Ga<sub>3</sub>CuIn<sub>2</sub>O<sub>6</sub> (space group No. 12), -1.5% biaxial strain in the (001) plane by PBEsol => density of states within about 0.4 eV of the Fermi level 0.214 states/eV per atom, energy relative to the unstrained cell 5.269 meV/atom, mean in-plane stress, positive in tension -4.742 GPa
GaFe<sub>3</sub>Si<sub>2</sub> (space group No. 191), -1.6% biaxial strain in the (0001) plane by r2SCAN => density of states within about 0.4 eV of the Fermi level 0.329 states/eV per atom, highest zone-centre vibration of the computed cell 462.9 cm⁻¹, largest spin moment on one atom 1.966 μB, energy relative to the unstrained cell 7.990 meV/atom, mean in-plane stress, positive in tension -6.501 GPa
ordered Ba<sub>0.5</sub>Ca<sub>1.5</sub>Zn (space group No. 99) by r2SCAN+SOC => density of states within about 0.4 eV of the Fermi level 0.822 states/eV per atom
ordered PtSi<sub>0.5</sub>Ge<sub>0.5</sub> (space group No. 26) by AM05 => density of states within about 0.4 eV of the Fermi level 0.259 states/eV per atom
PtZn5 (space group P2/m) by PBEsol => density of states within about 0.4 eV of the Fermi level 0.251 states/eV per atom, highest zone-centre vibration of the computed cell 213.8 cm⁻¹
FePtNi10 (space group C2/m) by optB86b-vdW => density of states within about 0.4 eV of the Fermi level 1.314 states/eV per atom, spin polarisation near the Fermi level -56.69 %, largest spin moment on one atom 2.891 μB
V2CrS6 (space group P-31m) by r2SCAN => density of states within about 0.4 eV of the Fermi level 0.498 states/eV per atom, spin polarisation near the Fermi level 82.43 %, largest spin moment on one atom 2.602 μB
WTaAl10 (space group P312) by HISS => density of states within about 0.4 eV of the Fermi level 0.215 states/eV per atom
ordered Hf<sub>0.75</sub>Ti<sub>0.25</sub>Se<sub>1.25</sub>Te<sub>0.75</sub> (space group No. 156), at 4 GPa by rVV10 => density of states within about 0.4 eV of the Fermi level 0.332 states/eV per atom
Fe<sub>3</sub>V<sub>5</sub> (space group No. 65) by PBEsol => density of states within about 0.4 eV of the Fermi level 1.234 states/eV per atom, spin polarisation near the Fermi level 6.53 %, highest zone-centre vibration of the computed cell 327.1 cm⁻¹, largest spin moment on one atom 0.182 μB
Ag<sub>3</sub>ScMg<sub>2</sub> (space group No. 123) by HSE12s => density of states within about 0.4 eV of the Fermi level 0.387 states/eV per atom
InGa<sub>2</sub>NSbAs (space group No. 8) by vdW-DF3-opt2 => density of states within about 0.4 eV of the Fermi level 0.073 states/eV per atom